Calculated properties

crystal & space group & case & functional & result \\
\hline
CoCu & #194 & - & SevenNet-0 (machine-learned potential) & Voigt–Reuss–Hill shear modulus 50.57 GPa; Hill-averaged Young's modulus 136.3 GPa; second-order elastic constant C11 235.0 GPa; second-order elastic constant C12 135.3 GPa; second-order elastic constant C13 90.12 GPa; second-order elastic constant C33 241.4 GPa \\
ordered GaAs₀.₅Sb₀.₅ & #156 & - & WC & Voigt–Reuss–Hill shear modulus 32.51 GPa; Hill-averaged Young's modulus 82.10 GPa; second-order elastic constant C11 104.5 GPa; second-order elastic constant C12 39.65 GPa; second-order elastic constant C13 26.23 GPa; second-order elastic constant C33 125.7 GPa \\
Cr₂Si & #164 & - & PET-OMat-S (machine-learned potential) & Voigt–Reuss–Hill shear modulus 70.19 GPa; Hill-averaged Young's modulus 182.2 GPa; second-order elastic constant C11 286.5 GPa; second-order elastic constant C12 123.6 GPa; second-order elastic constant C13 69.27 GPa; second-order elastic constant C33 264.7 GPa \\
Ca₃PbS & #221 & at 1 GPa & PET-OMAD-S (machine-learned potential) & Voigt–Reuss–Hill shear modulus 29.20 GPa; Hill-averaged Young's modulus 70.39 GPa; second-order elastic constant C11 107.1 GPa; second-order elastic constant C12 6.21 GPa; second-order elastic constant C44 19.91 GPa; ν_VRH 0.205 \\
ordered In₀.₅Al₀.₅As₀.₅Sb₀.₅ & #25 & on the lattice of InGaAsSb & PET-OMat-S (machine-learned potential) & Voigt–Reuss–Hill shear modulus 26.20 GPa; Hill-averaged Young's modulus 66.44 GPa \\
lead scandium tantalate (Pb₂ScTaO₆) & #38 & - & SevenNet-l3i5+D3(BJ) (machine-learned potential) & Voigt–Reuss–Hill shear modulus 48.20 GPa; Hill-averaged Young's modulus 126.7 GPa; ν_VRH 0.314; speed of sound (longitudinal, polycrystalline) 4.489 km/s; polycrystalline transverse sound velocity 2.337 km/s; Θ_D (elastic) 324.2 K \\
GaScSi2O7 & C2 & - & SevenNet-l3i5 (machine-learned potential) & Voigt–Reuss–Hill shear modulus 67.93 GPa; Hill-averaged Young's modulus 178.1 GPa; ν_VRH 0.311; speed of sound (longitudinal, polycrystalline) 8.049 km/s; polycrystalline transverse sound velocity 4.216 km/s; Θ_D (elastic) 628.0 K \\
TiAl3O6 & R3 & - & MACE-MPA-0 (machine-learned potential) & Voigt–Reuss–Hill shear modulus 110.9 GPa; Hill-averaged Young's modulus 283.8 GPa; second-order elastic constant C11 408.2 GPa; second-order elastic constant C12 168.8 GPa; second-order elastic constant C13 119.2 GPa; second-order elastic constant C33 327.1 GPa \\